Computed values

## CaGeSe2 (No. 6)
HSE06 results
calculated smallest direct gap: 1.073 eV

## yttrium palladium germanide (YPdGe2) (No. 166)
r²SCAN results
phonon-limited resistivity at 300 K: 22.9 μΩ cm

## SrYIr4 intermetallic (No. 216)
LDA results
density of states within about 0.2 eV of the Fermi level: 0.936 states/eV per atom

## In2GaNSb2 (P3m1)
r²SCAN results
remark: doubtful
resistivity from phonons at 300 K (in the basal plane): 79.88 μΩ cm
resistivity from phonons at 300 K (along c): 245.3 μΩ cm
electron-phonon coupling constant λ: 0.334
electrons' mean free path at 300 K: 6.495 nm

## ordered In0.5Ga0.5As0.25P0.75 (No. 156)
PBEsol results
formation energy: -0.24 eV/atom

## CdZnGeSe4 (No. 82), [100] axis strained uniaxially by -1.2%
PBEsol results
lowest optical phonon at the zone centre (negative if imaginary): 61.53 cm⁻¹

## Ca2Cu2Sn intermetallic (No. 65)
r²SCAN results
remark: doubtful: it relaxed to a cell whose proportions differ from the given one's by over 8%
bulk modulus: 52 GPa

## Ir5Pt3 (P4/mmm)
MACE-MPA-0 (machine-learned potential) results
formation energy: 0.05 eV/atom

## silicon dioxide (No. 14), -1.5% isotropic strain within the (100) plane
DD-r2SCANH results
calculated band gap: 10.48 eV
lab value: unstrained SiO2 (amorphous, fused silica): band gap = 8.7 eV

## MgAu2ZnGa intermetallic (No. 156)
HSE06 results
volume: 18.5 Å³/atom

## Au2In5Sn3 intermetallic (No. 1)
PBEsol results
shear modulus (Hill average): 15.47 GPa
Young's modulus (Hill average): 42.71 GPa
highest zone-centre vibration of the computed cell: 144.4 cm⁻¹
Poisson's ratio (Hill average): 0.381
longitudinal speed of sound in a polycrystal: 2.976 km/s
transverse speed of sound in a polycrystal: 1.307 km/s

## MgZnCd2S3Se (Cm)
HSE06 results
calculated band gap: 2.57 eV